* magnesium zinc oxide Mg3ZnO4 (R-3m), (01-15) facet, terminated by a half layer of Zn, with O beneath, from the bulk band edges: hybrid DFT (HSE06) valence band maximum below the vacuum level 5.99 eV
* CrThS3 (Pnma), (010) surface, ending in half a plane of Cr over S, from the bulk band edges: hybrid DFT (HSE06) valence band maximum below the vacuum level 6.05 eV
* magnesium mercury selenide Mg3HgSe4 (Pmn21), (100) facet, Mg2Se2-terminated, with MgHgSe2 beneath, from the bulk band edges: r2SCAN+rVV10 valence band maximum below the vacuum level 6.22 eV
* bismuth tungsten oxide Bi6WO12 (R-3), (11-20) facet, Bi-terminated, with O and BiO beneath, from the bulk band edges: hybrid DFT (HSE06) valence band maximum below the vacuum level 5.20 eV